{"formula": "MoS4Sn", "sg": "Cm", "xc": "PBE+D3(BJ)", "cell volume per atom [Å³ per atom]": 20}